La3 Pt1 (space group Pnma) by r2SCAN -> formation energy -0.69 eV/atom
Ga1 Zr1 (space group I4_1/amd) by r2SCAN -> colour CIELAB (L*) 72, colour CIELAB (a*) -1, colour CIELAB (b*) 0.00, colour CIELAB (C*) 1
LaCuTe2 (space group P21/c) by HSE06 -> calculated least direct gap 0.66 eV, calculated band gap with spin-orbit coupling 0.21 eV, calculated least direct gap with spin-orbit coupling 0.64 eV
Sr3MoO6 (space group R-3) by r²SCAN shifted to the HSE06 gap -> refractive index at 589 nm (across c) 2.10, refractive index at 589 nm (along c) 2.07